DFT results

rSCAN run on wurtzite ZnSe in P63mc finished: E − EZB = 4.62 meV/atom
PBEsol run on 4H-zinc sulfide, relaxed from P63mc finished: E − EZB = 1.39 meV/atom